Calculated properties

Within r²SCAN+rVV10, IrNiSe4 (No. 12) is found to have an intensity reflection coefficient at 450 nm of 43 %, an intensity reflection coefficient at 550 nm of 46 %, an intensity reflection coefficient at 633 nm of 53 % and an intensity reflection coefficient at 650 nm of 55 %. Within r²SCAN+rVV10, YKCs2As2 (No. 72) is found to have a ΔHf of -0.94 eV per atom.